Simulation summary

Cu3KF9 (Amm2)
functional: DFT-r2SCAN
volume: 13.3 Å³/atom

BiSc3P2 (P6_3/mmc)
functional: DFT-r2SCAN
remark: metallic, and in good metals electrons carry most of the heat
bulk over shear modulus: 1.93
longitudinal sound speed: 5.30 km/s
transverse sound speed: 2.94 km/s
mean sound speed: 3.27 km/s
Debye temperature: 352 K
minimum lattice thermal conductivity: 0.81 W/(m K)